{"compound": "SnZrHf", "space_group": "I4mm, tetragonal", "system": "on the lattice of HfNbSn", "method": "HSE06", "computed Eg [eV]": 0.00}
{"compound": "Mo4Mn", "space_group": "R-3m, rhombohedral", "method": "HSE06", "remark": "not the ground state", "magnetic moment [Bohr magnetons per atom]": 0.76}
{"compound": "Sc3SiTe2", "space_group": "Immm", "method": "PET-OMAD-S (machine-learned potential)", "formation enthalpy [eV/atom]": -1.10}
{"compound": "ordered ZnSn0.5Si0.5As1.5P0.5", "space_group": "P1, triclinic", "method": "LDA", "remark": "doubtful: it includes the strain energy of another functional's geometry", "formation enthalpy [eV/atom]": -0.17}
{"compound": "Al2ZnGeN4", "space_group": "Pm, monoclinic", "method": "PBEsol", "formation enthalpy [eV/atom]": -0.84}
{"compound": "PbCl4", "space_group": "C2/c, monoclinic", "system": "at 1.5 GPa", "method": "HSE06+D3(BJ)", "computed Eg [eV]": 2.95}
{"compound": "Bi2Ca2Sr2S", "space_group": "I4/mmm, tetragonal", "system": "-3% uniaxial strain along [001]", "method": "HSE06", "average transverse strain [%]": 0.449}
{"compound": "Sc3SbBi2", "space_group": "P-3m1", "method": "HSE06", "computed Eg [eV]": 0.00}
{"compound": "Z-phase CrTaN", "system": "+1% biaxial strain in the (100) plane, other dimensions held", "method": "PBEsol", "lowest Γ-point phonon frequency excluding acoustic modes (imaginary reported as negative) [cm⁻¹]": 105.5}
{"compound": "ordered HgS0.25Se0.75", "space_group": "Pm, monoclinic", "method": "PET-MAD-S 1.6 (machine-learned potential)", "formation enthalpy [eV/atom]": -0.25}
{"compound": "Ga2In4As3Sb3", "space_group": "P3m1, trigonal", "system": "+1% uniaxial strain along [1-100]", "method": "r²SCAN", "computed Eg [eV]": 0.00}
{"compound": "ordered CaTe0.2Se0.8", "space_group": "Immm, orthorhombic", "method": "r²SCAN", "volume [Å3/atom]": 27.4}
{"compound": "ordered Mg0.6Zn0.4O", "space_group": "I4/mmm, tetragonal", "system": "+1.8% shear strain between [001] and [100]", "method": "HSE06+BSE", "index of refraction n at a wavelength of 589 nm accounting for electron-hole attraction": 1.924}
{"compound": "TaTiAl", "space_group": "P4/nmm, tetragonal", "method": "r²SCAN", "DOS within ~0.2 eV of EF [states/eV per atom]": 0.919, "free-carrier plasma energy averaged over all directions [eV]": 4.727, "basal-plane Drude plasma energy ħω_p [eV]": 5.586, "Drude plasma energy ħω_p along the c axis [eV]": 2.154, "ρ0λ averaged over transport directions [10⁻¹⁶ Ω m²]": 9.311, "bulk resistivity × MFP, basal plane [10⁻¹⁶ Ω m²]": 6.669}
{"compound": "Ni2PdS4", "space_group": "Cmmm", "method": "PBEsol", "lowest Γ-point phonon frequency excluding acoustic modes (imaginary reported as negative) [cm⁻¹]": 85.68}
{"compound": "Al2YSc2N5", "space_group": "R3m, rhombohedral", "method": "evGW@r2SCAN", "computed Eg [eV]": 1.30}
{"compound": "Fe6TlGe", "space_group": "P4/mmm", "method": "r²SCAN", "computed Eg [eV]": 0.00}
{"compound": "Cu2MgSiTe4", "space_group": "I-42m, tetragonal", "method": "r²SCAN", "remark": "without LO-TO splitting", "highest Γ-point phonon frequency [cm⁻¹]": 354}
{"compound": "In2S3", "space_group": "R-3c", "system": "+1.5% shear strain between [0001] and [1-100]", "experiment": "unstrained In2S3 (β, I41/amd): band gap 2.0 eV", "method": "evGW0@r2SCAN", "computed Eg [eV]": 1.49}
{"compound": "L21 AlFe2Ta", "system": "+2.4% biaxial strain in the (110) plane", "method": "r²SCAN", "ρ_calc [g/cm³]": 10.17, "mean nearest-neighbor separation [Å]": 2.537, "shortest center-to-vertex distance in the Ta coordination polyhedron [Å]": 2.539, "maximum first-shell Ta–neighbour separation r_max [Å]": 2.599, "(110) out-of-plane strain [%]": -1.387}
{"compound": "AgBS2", "space_group": "I-42d, tetragonal", "method": "DD-RSH-CAM", "computed Eg [eV]": 3.41}
{"compound": "ordered WVGe1.5Si2.5", "space_group": "P4mm, tetragonal", "method": "r²SCAN", "ρ_calc [g/cm³]": 8.400, "mean nearest-neighbor separation [Å]": 2.566, "lattice parameter a [Å]": 4.545, "lattice parameter c [Å]": 7.922, "⟨dNN⟩ (V site, 10-fold coordination) [Å]": 2.596}
{"compound": "Lu8Si5C", "space_group": "I-4", "system": "on the lattice of Sc8Si5C", "method": "r²SCAN", "remark": "without LO-TO splitting", "highest Γ-point phonon frequency [cm⁻¹]": 444}
{"compound": "NbAuZn2", "space_group": "Cmmm", "method": "r²SCAN", "lattice parameter a [Å]": 4.101, "unit-cell edge length b [Å]": 4.073, "lattice parameter c [Å]": 7.556, "ρ_calc [g/cm³]": 11.07, "mean nearest-neighbor separation [Å]": 2.756, "average distance from Au to its 12 nearest neighbors [Å]": 2.790}
{"compound": "Ca2ZnSnN", "space_group": "P4/mmm", "method": "r2SCAN+D3(BJ)", "formation enthalpy [eV/atom]": -0.69}
{"compound": "LaYGa2", "space_group": "Amm2", "method": "HSE06", "computed Eg [eV]": 0.00}
{"compound": "ordered NaSn0.5Ge0.5Cl3", "space_group": "R3, rhombohedral", "system": "-1% uniaxial strain along [1-100]", "method": "PBEsol", "lowest Γ-point phonon frequency excluding acoustic modes (imaginary reported as negative) [cm⁻¹]": 46.59, "mean electronic dielectric constant ε∞": 3.626, "long-wavelength index of refraction (isotropic average)": 1.904}
{"compound": "HgPbSeTe", "space_group": "Cm, monoclinic", "method": "PBEsol", "isotropic shear modulus μ (Hill approximation) [GPa]": 9.82, "Hill Young's modulus EH [GPa]": 27.14, "highest Γ-point phonon frequency of the simulation cell [cm⁻¹]": 188.5, "Voigt-Reuss-Hill Poisson ratio ν_VRH": 0.382, "longitudinal wave velocity of the polycrystalline aggregate [km s⁻¹]": 2.539, "isotropic aggregate VS [km s⁻¹]": 1.109}
{"compound": "Al2GaAs2Sb", "space_group": "I-4m2, tetragonal", "system": "+0.75% uniaxial strain along [100]", "method": "PET-OMat-S (machine-learned potential)", "lattice thermal conductivity at room temperature, averaged over x, y and z [W/(m·K)]": 25.69, "in-plane (⊥ c) lattice thermal conductivity at room temperature [W/(m·K)]": 28.57, "isotopically pure lattice thermal conductivity κ_pure at room temperature, averaged over x, y and z [W/(m·K)]": 26.06}
{"compound": "IrBaAsO6", "space_group": "P312, trigonal", "method": "r2SCAN+rVV10", "formation enthalpy [eV/atom]": -1.70}
{"compound": "RbCsSbF5", "space_group": "Amm2, orthorhombic", "method": "DSH", "computed direct gap Eg,dir [eV]": 8.623}
{"compound": "TiSi", "space_group": "P4/mmm, tetragonal", "method": "PET-MAD-S 1.6 (machine-learned potential)", "remark": "without LO-TO splitting", "highest Γ-point phonon frequency [cm⁻¹]": 337}